When a surface O atom (bonded to 2 Al, and to In of the adsorbate; 0.1 Å above the adsorbate-free surface's top heavy atom) beside reacted InMe3 (split into C2H6In (on O) and CH3 (on Al)) on pristine surface of amorphous Al2O3 (coverage 0.90 per nm²) is calculated with r²SCAN+rVV10 (remark: one small patch, and a learned potential made the glass; other products may be lower), the smallest bonded O–Al distance is 1.76 Å, the distance from O to its farthest bonded Al neighbor is 1.81 Å and the d(O–In_ads) is 2.26 Å.